DFT (r2SCAN) gives SnMoO4 [Pnma] a D_calc of 4.06 g/cc and a cohesive energy (E_coh) of 5.23 eV atom⁻¹.
DFT (r2SCAN) gives Co2IrB [Pnma] a mean atomic volume of 10 Å³ per atom.
r²SCAN+rVV10 gives Rb2NaRuBr6 [I4/m] a mean atomic volume of 30 Å³ per atom.
G0W0@r²SCAN predicts that Ca2Ti3O8 [C2/m] has an offset of the lowest direct bandgap above the fundamental bandgap in one-shot GW before excitonic corrections of 0.18 eV.
DFT (r2SCAN) gives YZr2N3 [P-3m1] a mean atomic volume of 13 Å³ per atom.
DFT (r2SCAN) gives Ca4Ta2O9 [P2_1/c] a bulk elastic modulus of 144 GPa.
r²SCAN+rVV10 gives In2S3 [I41/amd] a net magnetization of 0.0 μB per atom.
DFT (r2SCAN) predicts that Cu3Au-type Ag3Au has an enthalpy of formation of -0.1 eV atom⁻¹.